DFT results

monoclinic hafnium(IV) oxide, Sn-C pair (Sn$_{Hf}$–C$_{O}$), on the O site with 3 Hf neighbours at a mean 2.08 Å, net spin 0 μB at charge +2 and 1 μB at charge +1, in a metastable form at charge +1
functional: HSE06
remark: it has rearranged away from the named sites; one charge is never the lowest (negative U)
double donor level (2+/1+) above E$_v$: 4.70 eV
double donor level (2+/1+) below E$_c$: 1.02 eV

Ir(111) with no preadsorbed species, band of the symmetric Ir-Si stretch of Si bonded to two C and two Ir (mixed with the skeletal bend at Si bonded to two C and two Ir; one mode per cell) at the reacting site after the step SiMe3* → SiMe2* + Me* (earlier: SiMe3(NMe2) dissociates at its bond to NMe2), 1.0 nm² cell
functional: rev-vdW-DF2
remark: not checked against measurements; the product may have lower forms
IR intensity per cell with the field normal to the surface: 3.0 km/mol

bare (111)-oriented aluminum surface, Cl atom (bonded to Al of the surface) of the adsorbed product of the step SiCl4 → SiCl3* + Cl*, coverage 0.91 per nm²
functional: r²SCAN+rVV10
remark: the product may have lower forms
interatomic distance of the Cl-Al bond (adsorbate to substrate): 2.18 Å
z − z(top heavy atom of the adsorbate-free surface): 2.5 Å

α-quartz silicon(IV) oxide (P3$_2$21), Na-Al pair (Na$_{i}$–Al$_{Si}$), charge +1, spin 1/2, about C1 symmetry, nucleus: O with 2 Si at 1.60 to 1.63 Å, 2.57 Å from the atom with the most spin
functional: DD-PBE0 on HSE06 geometries
remark: HSE06, which gave the structure, may spread the hole too far
isotropic ¹⁷O hyperfine constant A$_{iso}$: -12.6 MHz
¹⁷O anisotropic hfi parameter (A∥ − a)/2: -8.56 MHz
electric quadrupole interaction constant eQV_zz/h of O-17: -5.40 MHz
net spin within the atom's Voronoi cell: 0.043 electrons

cristobalite-like germanium(IV) selenide (I$\bar{4}$2d), Nb incorporated on the Ge sublattice (Nb$_{Ge}$)
functional: r²SCAN+rVV10 with HSE06 band edges
remark: less sure for a partly filled d or f shell; this method missed its lab check
donor level (1+/0) above E$_v$: 0.88 eV
donor level (1+/0) below E$_c$: 1.50 eV
transition level (0/2-) above E$_v$: 1.72 eV
transition level (0/2-) below E$_c$: 0.65 eV

amorphous In-Ga-Zn oxide (In:Ga:Zn = 4:1:1), O atom (bonded to 3 In; 3.53 Å from the defect) at an O vacancy (charge 0; the missing O was bonded to 4 In; nearest metals In at 1.6 Å, In at 1.9 Å, In at 2.0 Å, In at 2.7 Å and In at 3.6 Å)
functional: HSE06 on r²SCAN geometries
remark: such values missed their lab check; a learned potential made the glass
¹⁷O quadrupolar coupling constant C_Q: 3.91 MHz

gallium mononitride, vacancy-S pair (Vac$_{N}$–S$_{N}$), charge +1, C1 symmetry, local vibrational mode: the highest of 3, in a phonon gap
functional: r2SCAN
proportion of the vibrational mode's kinetic energy localised on the sulfur of the defect: 0.77
squared amplitude of the normalized mass-weighted eigenvector on a Ga atom 2.26 Å from the defect S: 0.10
squared amplitude of the normalized mass-weighted eigenvector on a Ga atom 2.25 Å from the defect S: 0.08
angle between the c axis and the displacement of the defect S atom: 28 °

hexagonal lanthanum sesquioxide, H-Si pair (H$_{i}$–Si$_{La}$), charge +2, C1 but nearly Cs symmetry, local vibrational mode: the 3rd highest of 7
functional: PBEsol at r²SCAN's lattice
remark: its lab check passed, but had no case like this; may depend on the cell's size and k-points
mode frequency (harmonic): 852 cm-1

AlCl3I* → AlCl2I* + Cl* on Al/Cu-terminated θ-CuAl2(101)
functional: r²SCAN+rVV10//rev-vdW-DF2
remark: the same calculation in rev-vdW-DF2 missed its lab check
barrier height from the adsorbed reactant to the transition state: 0.00 eV

amorphous In-Zn oxide (In:Zn = 1:5), Zn atom (neighbours O at 1.87, 1.93 and 2.15 Å; H at 1.76 Å; nearest metal Zn at 2.58 Å; 1.76 Å from the defect) at an O vacancy holding one H (charge -1; as H on metal; the missing O was bonded to 4 Zn; nearest metals Zn at 1.9 Å, Zn at 1.9 Å, Zn at 2.0 Å, Zn at 2.5 Å and In at 3.0 Å)
functional: r2SCAN
remark: not checked against measurements; a learned potential made the glass; it may ionize in a larger cell; metals trap two of the electrons, and in HSE06 such forms are almost never as stable as charge +1; without the cell's charged background, about 0.2 eV higher per unit of positive charge; with the core hole its sign may differ
Zn 1s XPS binding energy shift (initial-state approximation) referenced to the mean of all Zn sites in the defect-free film: 0.77 eV
initial-state Zn 1s core-level shift (CLS) from the same atom's binding energy in the pristine structure: 0.72 eV

amorphous In$_2$O$_3$ (a-In$_2$O$_3$), O atom (bonded to 4 In; 2.75 Å from the defect) at interstitial H (charge -1; as H on metal; nearest metals In at 1.9 Å, In at 2.1 Å, In at 2.9 Å, In at 3.3 Å and In at 3.4 Å)
functional: r2SCAN
remark: such values missed their lab check; a learned potential made the glass; usually not the lowest form at this charge
¹⁷O quadrupolar coupling constant C_Q: 1.97 MHz
electric field gradient asymmetry parameter: 0.47

the reaction CH3OH* → CH3O* + H* on Mo(110) precovered with 3.6 PF3 per nm², 1.12 nm² cell
functional: rev-vdW-DF2
remark: not checked against measurements
energy change of the surface reaction, each species adsorbed on its own: -1.40 eV

a Si dangling bond (backed by three O) near the interface of SiO2 on Si0.75Ge0.25(110) strained to Si, 4.3 Å into the amorphous SiO2 from interface 2, total charge 0, reaction: Si-H + HF → Si-F + H2
functional: RPBE
remark: one path at one site in one model; the products have a lower arrangement; not checked against measurements
E$_{final}$ − [E(isolated neutral passivated site) + E(HF, gas)]: -0.50 eV

non-crystalline In-Ga oxide of metal composition In:Ga = 1:1, O atom (bonded to 1 In and 2 Ga; 3.70 Å from the defect) at interstitial H (charge +1; as a hydroxyl; nearest metals Ga at 2.3 Å, Ga at 2.5 Å, In at 2.7 Å, In at 2.8 Å and Ga at 3.3 Å)
functional: r2SCAN
remark: such values missed their lab check; a learned potential made the glass; includes a lasting rearrangement of the glass
¹⁷O quadrupolar coupling constant C_Q: 3.88 MHz
electric field gradient asymmetry parameter: 0.62

the reaction Co(Me-amd)2* → Co(Me-amd)* + Me-amd* on Si-terminated CoSi2(111) precovered with 8.1 Cl per nm², 1.49 nm² cell, Me-amd: N,N'-dimethylacetamidinate
functional: harmonic transition-state theory on optB88-vdW//rev-vdW-DF2
remark: the same calculation in rev-vdW-DF2 missed its lab check on clean surfaces' barriers; the surface itself rearranges; the layer rearranges into a higher form than its reference, and a lower one may exist; only an estimate, as no saddle converged; may be too fast, as any rise to the separated fragments isn't counted
log10 of the reactive sticking coefficient at 300 °C, neglecting site blocking by the layer: -18.7

4H-SiC(0001) surface with each topmost Si atom terminated by one H atom, etch step (*C)3Si• + CH2F2(g) → (*C)3SiF + CH2F(g) (the dangling bond taking F from CH2F2), 0.98 nm² cell
functional: HSE06-D3(BJ)//r²SCAN+rVV10 with a ωB97M-V cluster correction
remark: not checked against measurements; on the hexagonally stacked one of this polytype's two terraces
binding energy of the reactant to the surface (negative if bound): -0.13 eV
overall reaction energy (isolated reactants to isolated products): -1.56 eV
energy of reaction from infinitely separated reactants to surface-bound products prior to desorption: -1.71 eV
energy required to desorb the volatile reaction product: 0.16 eV

gas-phase reaction of (1,3-butadiene)(cyclopentadienyl)rhodium with CH$_3$CH$_2$OH to form Rh(CH$_2$CHCHCH$_2$)(CH$_3$CH$_2$O) and cyclopentadiene
functional: PW6B95-D3(BJ)//ωB97X-D3(BJ)
remark: the same calculation in ωB97M-V missed its lab check on activation energies; the saddle lies below the separated products
enthalpy barrier at 298 K with respect to the free reactants on the singlet potential energy surface: 140.2 kJ mol⁻¹

reaction Ni(iPr-amd)2* → Ni(iPr-amd)* + iPr-amd* on Ni/Si-terminated NiSi(111) precovered with 3.9 Cl per nm², 1.54 nm² cell, iPr-amd: N,N'-diisopropylacetamidinate
functional: r²SCAN+rVV10//rev-vdW-DF2
remark: the same calculation in rev-vdW-DF2 missed its lab check on clean surfaces' barriers; the saddle has no imaginary mode on a rigid slab; the layer rearranges into a higher form than its reference, and a lower one may exist; the search may have missed a lower arrangement of the layer
TS energy vs. gas-phase reactant: -2.06 eV

orthorhombic (Pca2_1) Hf$_{0.5}$Zr$_{0.5}$O$_2$(001) ferroelectric capacitor with Ti-terminated TiN(111) electrodes at zero bias, 8 cation planes thick, ordered alloy, rock-salt TiN strained to fit the film, single domain, polarization counted from cubic fluorite, with Si in place of all the outermost cations at its top interface, polarized toward the top interface
functional: RPBE on r²SCAN+rVV10 geometries
remark: the same calculation in HSE06 missed its lab check; an interface reacted
φ$_{Bn}$ at the interface where P points from the electrode into the film: 0.74 eV
electron barrier height for polarization directed toward the interface: 0.35 eV
p-type SBH (polarization away from the interface): 3.39 eV
p-type SBH (polarization into the interface): 3.78 eV

bond scission of adsorbed CF$_3$CHO that gives CF$_3$CO* and H* on rhodium (100)
functional: harmonic transition-state theory on rev-vdW-DF2
remark: this method missed its lab check on barriers
lg(k$_{fwd}$/s⁻¹) at 200 °C: 12.8
lg(k$_{fwd}$/s⁻¹) at 300 °C: 12.9
lg(k$_{fwd}$/s⁻¹) at 400 °C: 12.9
log10 of the backward rate constant in site⁻¹ s⁻¹ at 300 °C and unit coverages: 6.0
log10 of the reaction probability per incident gas molecule at 300 °C: 0.0

a-InGaZnO$_4$ (cooling rate 3 K/ps), Zn atom (bonded to 5 O; 3.99 Å from the defect) at an O vacancy (charge +2; the missing O was bonded to 2 Ga and 2 Zn; nearest metals Ga at 2.1 Å, Zn at 2.2 Å, Zn at 2.3 Å, Ga at 2.4 Å and In at 3.4 Å)
functional: HSE06 on r²SCAN geometries
remark: such values missed their lab check; a learned potential made the glass
C_Q (e²qQ/h) of ⁶⁷Zn: -22.6 MHz

Sr-doped m-ZrO$_2$ (P21/c), 6.25 cat% Sr, with 3.12% compensating O vacancies, clamped to the polar phase's (001) plane at 0% biaxial strain, in its own lowest orientation, one quasi-random Zr30Sr2O62 cell
functional: HSE06 on r²SCAN+rVV10 geometries
remark: not checked against measurements
energy difference from the polar Pca2_1 film, E − E$_{film}$(Pca2_1): -14.3 meV per formula unit

CH3 on S's site in free-standing monolayer 2H-MoS2
functional: HSE06
remark: the same atoms are lower as another defect; a charge is only barely stable; such values missed their lab check
acceptor level (0/1-) above E$_v$: 2.09 eV
acceptor level (0/1-) below E$_c$: 0.13 eV
CTL (0/-1) w.r.t. vacuum: -4.29 eV

amorphous In-Zn oxide (In:Zn = 2:1), Zn atom (neighbours O at 1.89, 2.06 and 2.08 Å; H at 1.74 Å; nearest metal Zn at 2.94 Å; 1.74 Å from the defect) at an O vacancy holding two H (charge +2; as one H on metal and a hydroxyl; the missing O was bonded to 1 In and 2 Zn; nearest metals Zn at 1.7 Å, In at 2.1 Å, Zn at 2.5 Å, In at 3.4 Å and In at 3.5 Å)
functional: HSE06 ΔSCF on r²SCAN geometries
remark: not checked against measurements; a learned potential made the glass; without the cell's charged background, about 0.2 eV higher per unit of positive charge
core-electron binding energy shift ΔCEBE of Zn 2p from the Zn mean in the defect-free film: 0.84 eV